Calculated properties

Crystal & Case & Method & Remark & Result \\
\hline
bare bixbyite Y2O3(111) & surface Y atom (bonded to 5 O, and to Cl of the adsorbate; 1.1 Å below the adsorbate-free surface's top heavy atom) beside reacted MoO2Cl2 (split into ClMoO2 (on O and Y) and Cl (on Y)), coverage 0.52 per nm² & HSE06 ΔSCF on r²SCAN+rVV10 geometries & its lab check passed, but had no case like this; other products may be lower; less sure for a transition metal in a compound & core-level Y 3d5/2 binding-energy shift (relative to the substrate's own line) 0.78 eV \\
(101) face of alpha-cristobalite SiO$_{2}$ carrying 4.9 hydroxyls per square nanometre as single silanols & Y atom (in Cl3H2HfO2Y; bonded to 2 O, and to 4 O of the surface) of the adsorbed product of the step Y-O-H* + HfCl4 → Y-O-HfCl3* + HCl (earlier: YCp3 binds at O-H and loses Cp as CpH, then H2O replaces the grafted group's Cp with OH, releasing CpH (twice)), surface coverage 0.61 nm⁻² & HSE06 ΔSCF on r²SCAN+rVV10 geometries & not checked against measurements; one OH had gained or lost an atom beforehand, which the equation doesn't show; the product may have lower forms; less sure for a transition metal in a compound & core-level Y 3d5/2 binding-energy shift (relative to Y bonded to 15 C in gaseous YCp3) 1.04 eV \\
gaseous tris(ethylcyclopentadienyl)yttrium (Y(EtCp)3) & Y atom (bonded to 15 C), single molecule in vacuum & r²SCAN ΔSCF on r²SCAN+rVV10 geometries & its lab check passed, but lacked some of these elements; less sure for a transition metal in a compound & core-level Y 3d5/2 binding-energy shift (relative to Y bonded to 15 C in gaseous YCp3) -0.36 eV; initial-state part of the Y 3d5/2 shift (relative to Y bonded to 15 C in gaseous YCp3) -0.20 eV; final-state (screening) part of the Y 3d5/2 shift (relative to Y bonded to 15 C in gaseous YCp3) -0.16 eV \\
gaseous tris(methylcyclopentadienyl)yttrium (Y(MeCp)3) & Y atom (bonded to 15 C), single molecule in vacuum & PBEsol ΔSCF on r²SCAN+rVV10 geometries & its lab check passed, but lacked some of these elements; less sure for a transition metal in a compound & core-level Y 3d5/2 binding-energy shift (relative to Y bonded to 15 C in gaseous YCp3) -0.31 eV \\